{"compound": "clean TiN(100) surface", "system": "Mo atom (in Cl4Mo; bonded to 4 Cl, and to N of the surface) of the adsorbed product of the step MoCl5 → MoCl4* + Cl*, coverage = 0.86/nm2", "method": "r2SCAN+rVV10", "remark": "the product may have lower forms", "distance from Mo to its nearest bonded Cl neighbour [Å]": 2.41, "longest Mo–Cl bond length [Å]": 2.44, "Mo(adsorbate)-N(surface) bond distance [Å]": 2.03, "height z (z = 0 at the top heavy atom of the adsorbate-free surface) [Å]": 2.0}